According to DFT-r2SCAN, Ag2UO2(SeO3)2 (P21/c) has an energy spacing of the two uppermost valence bands of 0.00 eV.

At the DFT-r2SCAN level, tetragonal NbTaCu6S8 (P-4m2) shows an energy spacing of the two uppermost valence bands of 0.00 eV.